First-principles data

Task: estimate the DFT-r2SCAN result for Hf₂CoIn [P4/mmm].
Answer: N(E) within ~0.2 eV of EF 0.641 states/eV per atom, Fermi velocity averaged over the Fermi surface 3.530 10⁵ m/s, near-EF spin polarization 7.95 % and largest on-site spin moment 1.497 μB

Task: estimate the DFT-HSE06 result for PtS₂F₂ [C2/m] (under 1.5 GPa).
Answer: N(E) within ~0.2 eV of EF 0.232 states/eV per atom

Q: What does DFT-HSE06 give for TiRh₂Al₅ [Cm] (under uniaxial strain of -1.6% in the [001] direction)?
A: The N(E) within ~0.2 eV of EF is 0.383 states/eV per atom.

Q: What does DFT-PBEsol give for ordered Mg₁.₅Zn₀.₅Pd [Cmmm] (fixed Mg₃Au₂Zn cell)?
A: The N(E) within ~0.2 eV of EF is 0.323 states/eV per atom.

Q: What does DFT-PBEsol give for Ni₂CuIn₂ [P3m1]?
A: The N(E) within ~0.2 eV of EF is 0.567 states/eV per atom.

Q: What does SG4 give for NiCu4Al2 [R-3m] (+2.4% uniaxial strain along [11-20])?
A: The N(E) within ~0.2 eV of EF is 0.374 states/eV per atom.

Task: estimate the DFT-PBEsol result for Au3Cd [I4/mmm] (-2% uniaxial strain along [110]).
Answer: N(E) within ~0.2 eV of EF 0.292 states/eV per atom, Fermi velocity averaged over the Fermi surface 12.66 10⁵ m/s, elastic strain energy 2.269 meV/atom and axial stress under uniaxial loading (tensile positive) -1.712 GPa

Task: estimate the rSCAN result for Si7C [Pm] (+2% biaxial strain in the (100) plane).
Answer: N(E) within ~0.2 eV of EF 0.049 states/eV per atom

Task: estimate the DFT-HSE06 result for RuRhCo₂Al₄ [I4/mmm] ((001) biaxial strain, ε∥ = +1.5%, ε⊥ = 0).
Answer: N(E) within ~0.2 eV of EF 0.163 states/eV per atom, elastic strain energy 8.437 meV/atom and mean biaxial stress (tension positive) 7.071 GPa

Q: What does DFT-r2SCAN give for ordered Ta₀.₁₂₅Nb₀.₈₇₅ [Immm] (fixed TaMo₇ cell)?
A: The N(E) within ~0.2 eV of EF is 1.260 states/eV per atom.

Task: estimate the optB88-vdW result for CoPtNi2Si4 [I4mm] (+2.4% biaxial strain in the (001) plane, other dimensions held).
Answer: N(E) within ~0.2 eV of EF 0.426 states/eV per atom

Q: What does MVS give for Ta₂Ir₃Co₃ [Pm] (fixed Mo₂Ir₃Co₃ cell) (remark: doubtful: the cells may be in different spin or electronic states, so their differences needn't come from the stated change)?
A: The N(E) within ~0.2 eV of EF is 0.641 states/eV per atom.

Task: estimate the DFT-r2SCAN result for Co₆Pd₂FeNi [Amm2].
Answer: N(E) within ~0.2 eV of EF 0.774 states/eV per atom, near-EF spin polarization -63.25 % and largest on-site spin moment 3.123 μB

Task: estimate the r2SCAN+D3(BJ) result for In₂Cu [P-3m1].
Answer: N(E) within ~0.2 eV of EF 0.358 states/eV per atom

Task: estimate the DFT (LDA) result for Au₂GaSn₂ [Cmc2₁] (+2.4% [010] uniaxial strain, lateral dimensions fixed).
Answer: N(E) within ~0.2 eV of EF 0.261 states/eV per atom

Task: estimate the BLYP result for YAgAl [Imm2].
Answer: N(E) within ~0.2 eV of EF 0.539 states/eV per atom